Simulation summary

We ran r2SCAN+rVV10 on Si2Cl6 adsorbed on bare Cu(100) (coverage 0.99 per nm², intact) (remark: at best metastable, as a reacted form is lower in r2SCAN+rVV10) and found that its shortest adsorbate–surface Cl–Cu distance is 3.02 Å, its largest Δd(Si-Si) on adsorption is 0.030 Å and its maximum change in Si–Cl bond length upon adsorption is 0.009 Å.